Simulation summary

Compound & Case & Theory & Remark & Bromine binding energy (positive when bound, relative to the free atom) for a charge-conserving reaction at q = 0 [eV] & Energy gained on binding a free bromine atom when the Fermi level lies at the valence band maximum of silicon [eV] & Binding energy referenced to a single Br atom in vacuum (Fermi level midway between the Si VBM and CBM, positive for exothermic binding) [eV] & Eb vs. free Br atom (EF = EC of Si, positive if bound) [eV] \\
\hline
Si(001)/SiO₂ interface, model 3 & Si dangling bond (backed by three Si, a centre of the Pb family) with added Br near the interface, 0.9 angstroms inside the silicon from interface 1 & r2SCAN & one site in one model; the site was built around H, so may be tight; a lower structure may be missing; not checked against measurements & 3.32 & 3.32 & 3.32 & 3.15 \\